Simulation summary

Task: estimate the GGA-PBE result for Si2CO6 [C2, #5] (+2.4% uniaxial strain along [010]).
Answer: electron band mass 0.78 m_e

Task: estimate the r²SCAN result for MgZnHf2O6 [R3, #146].
Answer: electron band mass 0.44 m_e

Task: estimate the rev-vdW-DF2 result for WMo3Se2Te6 [Cm, #8] (-1.5% uniaxial strain along [010]) (remark: doubtful).
Answer: electron band mass 0.52 m_e

Q: What does GGA-PBE give for Ba2Ta2O7 [Fd-3m, #227]?
A: The electron band mass is 0.80 m_e.

Q: What does GGA-PBEsol give for GeSiO4 [Pmn21, #31] (+2.4% biaxial strain in the (001) plane)?
A: The electron band mass is 0.34 m_e.

Q: What does GGA-PBE give for Sc3InN4 [R-3m, #166] (+3.6% uniaxial strain along [1-100]) (remark: doubtful)?
A: The electron band mass is 0.43 m_e.

Q: What does GLLB-SC give for Ta3VO10 [Pm, #6] (+2% biaxial strain in the (001) plane) (remark: doubtful)?
A: The electron band mass is 3.91 m_e.

Q: What does GGA-PBE give for 10H-SiC [P3m1, #156] (+1% uniaxial strain along [1-100])?
A: The electron band mass is 0.49 m_e.
Experiment gives unstrained SiC (α, P63mc) an electron mass of 0.6 m_e (averaged effective mass).

Q: What does GGA-PBEsol give for Ga2AlN3 [Cm, #8] (+4.5% biaxial strain in the (100) plane)?
A: The electron band mass is 0.19 m_e.

Q: What does GGA-PBE give for Ga5AlN6 [P3m1]?
A: The electron band mass is 0.17 m_e.

Q: What does LDA+U give for KCuH2Te2 [Pm, #6]?
A: The electron band mass is 0.25 m_e.

Task: estimate the r²SCAN result for WTeMo2O12 [P4, #75] (-1.5% biaxial strain in the (100) plane) (remark: doubtful).
Answer: electron band mass 0.26 m_e

Task: estimate the r²SCAN+D3(BJ) result for MgSnO2 [P4mm, #99] (at 4 GPa).
Answer: electron band mass 1.17 m_e

Task: estimate the GGA-PBEsol result for Sr2ScTaO6 [P4/mmm, #123] (remark: doubtful).
Answer: electron band mass 0.43 m_e

Task: estimate the r²SCAN result for AlB3N4 [Imm2, #44] (at 1 GPa).
Answer: electron band mass 0.65 m_e

Task: estimate the GGA-PBE result for Al2B3N4P [Imm2, #44].
Answer: electron band mass 0.52 m_e